## Ba2CaMoO6 (I4/m), F substituting for O (6-fold site), 8.33% F
DFT (LDA) results
calculated width of the largest electronic gap close to EF: 2.443 eV
calculated E_LUMO − E_HOMO: 0.000 eV

## InGa₃As₃Sb (Cm, monoclinic)
DFT-PBE results
remark: doubtful: it includes the strain energy of another functional's geometry
E_form: -0.24 eV per atom

## MgCoGeO₄ (Imma, orthorhombic), neutral oxygen vacancy (next to 1 Co, 1 Ge and 2 Mg), calculated in a cell of 28 atoms
DFT-PBEsol results
average outward relaxation of the first-neighbor shell around the defect: -0.016 Å
largest displacement of a host atom: 0.184 Å

## KLaHf2O6 (Imm2), (100) surface, 11.7 Å film
DFT-PBEsol results
ionisation energy: 5.80 eV

## CdI2-type hafnium disulfide, neutral sulfur interstitial, (0001)-oriented, in-plane biaxial strain of -3%, supercell size 27 atoms
PBE+D3(BJ) results
largest displacement of a host atom: 1.045 Å

## L10 PdNi, (110) slab, d_slab = 5.6 Å
EAM (force field) results
surface energy: 1.64 J/m²

## tetragonal CsO2 (I4/mmm), (001) surface, 7.1 Å film
DFT-PBE results
calculated band gap: 0.00 eV

## GaAlP₂ (P4̄m2, tetragonal), (100) slab, d_slab = 9.7 Å
DFT-PBEsol results
remark: doubtful: it includes the strain energy of another functional's geometry
surface energy: 0.98 J/m²